post-perovskite magnesium metagermanate in Cmcm, No. 63, Sr substitutional on Mg, site fraction 1/6 | DFT-LDA (remark: doubtful: it includes the strain energy of another functional's geometry) | substitution energy E_sub 0.59 eV
NbWMo2 in Immm, No. 71 | DFT (PBEsol) (remark: without LO-TO splitting) | top zone-centre optical mode 266 cm⁻¹
Pd7AlGe2(1 0 0) slab in I4/mmm, No. 139, slab thickness = 6.0 Å | HISS (remark: doubtful: it includes the strain energy of another functional's geometry) | surface energy σ 1.28 J/m^2
Au5Ag(10-10) slab in P-62m, No. 189, slab thickness = 8.6 Å | DFT (r2SCAN) | electron work function 5.01 eV